Calculated properties

adsorbate-free Ge-terminated Si(001) surface with 2×1 periodicity, reaction Sb (adatom) + Ge (top layer) → Sb (top layer) + Ge (adatom) (incorporation of an adatom), A = 2.36 nm² per surface cell by r²SCAN+rVV10 → mean length of the Sb atom's bonds to the host (as an adatom) 2.65 Å, mean length of the Sb atom's bonds to the host (in the top layer) 2.64 Å